{"formula": "reaction Ti(CH2)(CH3)Cp2* → Ti(CH3)Cp2* + CH2* on Si/Ti-terminated Ti5Si3(0001)", "xc": "harmonic transition-state theory on optB88-vdW//rev-vdW-DF2", "remark": "the same calculation in rev-vdW-DF2 missed its lab check on barriers; the program warned about an electronic state; an adsorbate's ring lies on the surface, and has nearly left its metal; the barrier may be far too high, as the path may not begin at the reactant's lowest pose", "common logarithm of the rate constant of the back reaction in s⁻¹ per site, at 300 °C and unit coverages": -11.8}
{"formula": "amorphous In-Ga-Zn-O (In:Ga:Zn = 10:1:1)", "case": "O atom (of those within 4 Å) whose 1s level changes most at an O vacancy holding one H (charge -1; with two electrons trapped on metals)", "xc": "LAK on r2SCAN geometries", "remark": "such values missed their lab check; a learned potential made the glass; most sites may ionize in a larger cell; some sites aren't minima in HSE06; some sites include a lasting rearrangement of the glass; most sites are probably less stable than at charge +1", "absolute value of C_Q(¹⁷O), averaged over 23 sites [MHz]": 3.35, "min abs(C_Q) of ¹⁷O over 23 sites [MHz]": 0.58, "maximum magnitude of the ¹⁷O quadrupolar coupling constant C_Q over 23 sites [MHz]": 5.77, "¹⁷O NQCC (C_Q) magnitude scatter (1σ, N = 23 sites) [MHz]": 1.48, "¹⁷O C_Q magnitude (mean of the 4 sites with 2 In and 1 Ga neighbors) [MHz]": 4.64, "¹⁷O C_Q magnitude (mean of the 4 sites with 2 In and 1 Zn neighbors) [MHz]": 4.07}
{"formula": "baddeleyite (zirconium dioxide)", "case": "hafnium–oxygen complex (Hf_{Zr}–O_{i}), charge +2, atom: O with 2 O at 1.47 to 1.50 Å and 2 Zr at 2.29 to 2.60 Å, part of the defect", "xc": "HSE06 ΔSCF on r2SCAN geometries", "remark": "such values missed their lab check", "O 1s core-level shift with respect to the site-averaged pristine bulk value [eV]": 6.09}
{"formula": "clean Ta(110)", "case": "C atom (in C14H17Ru; bonded to H, 2 C and Ru; one of 4 alike) of reacted Ru(EtCp)2 (split into C14H17Ru (on Ta) and H (on Ta)), at a coverage of 0.81/nm²", "xc": "PBEsol ΔSCF on r2SCAN+rVV10 geometries", "remark": "not checked against measurements; other products may be lower; a charge-transfer final state, so the main line may lie higher", "core-level C 1s binding-energy shift (relative to C bonded to H, 2 C and Ru in gaseous Ru(EtCp)2, a mean over 8 such atoms, after adding the adsorbate-free surface's work function) [eV]": -0.43}
{"formula": "hydroxylated α-Al2O3(0001) surface with 15.3 bridging OH groups per nm²", "case": "loss peak (mostly the O-H stretch of hydrogen-bonded OH bonded to two Al) in the infrared difference spectrum (after less before, reacting groups only, field normal to the surface, 20 cm-1 line width) of the step O-H* + O-SiMe2(NMe2)* → (O)2SiMe2* + HNMe2 (earlier: SiMe2(NMe2)2 binds at O-H and loses NMe2 as HNMe2), 1.4 nm² supercell", "xc": "r2SCAN+rVV10", "remark": "such values missed their lab check in r2SCAN+rVV10; the product may have lower forms", "harmonic vibrational frequency [1/cm]": 3156}
{"formula": "amorphous In-Zn oxide (In:Zn = 2:1)", "case": "In atom (bonded to 4 O; 3.70 Å from the defect) at an O vacancy holding two H (charge 0; as two H on metals; the missing O was bonded to 4 In; nearest metals In at 1.7 Å, In at 2.4 Å, In at 2.4 Å, In at 2.8 Å and Zn at 3.7 Å)", "xc": "DFT-r2SCAN", "remark": "not checked against measurements; a learned potential made the glass; includes a lasting rearrangement of the glass; with the core hole its sign may differ", "In 1s XPS binding energy shift (initial-state approximation) referenced to the mean of all In sites in the defect-free film [eV]": 0.65, "initial-state contribution to the In 1s binding energy shift, referenced to the same atom with no defect present [eV]": 0.27}
{"formula": "NH adsorbed on the mixed aluminum/nickel-terminated (110) face of NiAl already covered with 7.5 Al(CH3) species per square nanometer", "case": "0.94 nm² surface supercell", "xc": "optB88-vdW//rev-vdW-DF2", "remark": "the same calculation in rev-vdW-DF2 missed its lab check on clean surfaces; an adsorbed state may be short-lived", "formation energy relative to NH3(g) and H2(g) [eV]": 0.24, "ΔΔE_ads vs. clean surface (positive = weaker binding) [eV]": 0.66}
{"formula": "amorphous SiO2 with 4.1 OH/nm²", "case": "those unreacted O-H bonds that were held in place (4 per cell) around the step O-H* + SiCl4 → O-SiCl3* + HCl, 1.5 nm² supercell", "xc": "finite-field PBEsol", "remark": "not checked against measurements; one small patch, and a learned potential made the glass; another conformer than in r2SCAN+rVV10; the product may have lower forms; each bond is taken as a local mode", "post-reaction IR intensity summed over their stretching modes, with the field perpendicular to the surface [km/mol]": 38}
{"formula": "GeS2 glass", "case": "reaction Ge-S + NH3 → Ge-NH2 + H-S of one molecule with one Ge-S bond, single 2.14 Å bond picked for low TS energy, attacked Ge 3-fold coordinated by S, leaving S 2-fold coordinated by Ge, bond angle at that S 100°", "xc": "r2SCAN+rVV10", "remark": "this method missed its lab check on reaction energies; a learned potential made the glass; the attacked bond doesn't fully break", "energy change on reaction, starting from the free gas and the gas-free glass (negative when favoured) [eV]": -0.67}
{"formula": "clean Mo(110)", "case": "band of the symmetric Mo-C stretch of CH bonded to two C and three Mo (mixed with the Mo-C stretch of C bonded to three C and Mo; one mode per cell) at the reacting site after the step Pt(MeCp)Me3 → Pt(MeCp)Me2* + Me*, 1.1 nm² supercell", "xc": "DFT-PBEsol", "remark": "not checked against measurements; other bonds also changed, which the equation doesn't show; the product may have lower forms", "out-of-plane IR intensity per cell [km/mol]": 0.1}
{"formula": "complex of one oxygen vacancy and 2 hydrogen atoms near the a-HfO2/a-Al2O3 interface", "case": "0.1 angstroms inside the Al2O3 (amorphous) from interface 1", "xc": "DFT-r2SCAN", "remark": "one site in one model; a metastable level in HSE06; the same calculation in HSE06 missed its lab check", "thermodynamic charge-state transition energy (+1/0) measured from the valence band top of amorphous HfO2 [eV]": 1.51}
{"formula": "monoclinic hafnia", "case": "zirconium–vacancy complex (Zr_{Hf}–V_{O}), charge -1, spin 1/2, on the O site with 4 Hf at a mean 2.20 Å, about C1 symmetry, nucleus: Hf with 6 O at 2.08 to 2.21 Å, 3.27 Å from the atom with the most spin", "xc": "DFT-HSE06", "remark": "hardly checked against measurements for such a metal; the orbital term is left out, and may be large; the isotropic part lacks core polarization", "smallest-magnitude principal value of the ¹⁷⁷Hf hyperfine tensor [MHz]": -8.11, "intermediate-magnitude principal value of the ¹⁷⁷Hf hyperfine tensor [MHz]": -22.9, "¹⁷⁷Hf principal hyperfine coupling constant (largest in magnitude) [MHz]": -26.0}
{"formula": "diamond cubic Si", "sg": "Fd-3m", "case": "Se on Si's site next to Sn on Si's site, charge +1, spin 1/2, about C3v symmetry, nucleus: Si with 3 Si at 2.34 Å and 1 Se at 2.51 Å, with the most spin, mean of 3 alike", "xc": "DFT-HSE06", "remark": "probably depends on the cell's size", "Voronoi atomic spin population ρ [electrons]": 0.125, "local s-channel spin population (PAW-sphere projection) [electrons]": 0.004, "atomic p spin population ρ_p (PAW sphere) [electrons]": 0.043}
{"formula": "pristine (110) surface of rutile GeO2", "case": "ordered monolayer of the phosphonic acid C12H27O3P (R-PO(OH)2 → RPO3H* + H*, R = dodecyl, H* on a surface anion)", "xc": "rev-vdW-DF2", "remark": "not checked against measurements; sensitive to the slab's thickness; a small difference, which magnifies errors; at one density or more, not every molecule is bonded to the surface; at one density or more, a proton has passed between the heads, so the equation gives their average form", "differential reaction energy per molecule from 3.74 to 4.20 molecules/nm² (negative = favorable) [eV]": -1.5}
{"formula": "amorphous Al2O3 on amorphous In3GaZn2O8", "case": "O atom (bonded to 2 Ga at 1.81 to 1.86 Å and 1 Zn at 1.96 Å; 4.5 Å from the defect's centre; 2.3 Å into the amorphous In3GaZn2O8 from the interface) at an O vacancy with added NH (charge 0; 1.1 Å into the amorphous In3GaZn2O8 from the interface) in a stack", "xc": "PBEsol ΔSCF on HSE06 geometries", "remark": "atoms' shifts narrowly missed their lab check; one small model of the interface", "O 1s CLS vs. mean BE inside defect-free a-In3GaZn2O8 [eV]": 0.35, "O 1s initial-state shift with respect to the average binding energy in the interior of the amorphous In3GaZn2O8 without the defect [eV]": -0.08, "core-hole screening part of the oxygen 1s XPS peak shift from the mean position inside the defect-free amorphous In3GaZn2O8 layer [eV]": 0.43}
{"formula": "F on O's site in amorphous In-Ga oxide (In:Ga = 1:5)", "case": "at an O site originally bonded to Ga at 1.87 Å, Ga at 1.94 Å, In at 2.16 Å", "xc": "DFT-r2SCAN", "remark": "a learned potential made the glass; not checked against measurements; one site in one model", "Fermi level, counted upwards from the conduction band minimum, at which the ion takes two electrons and parts into a neutral O vacancy and a distant ion (charge +1) [eV]": 0.57}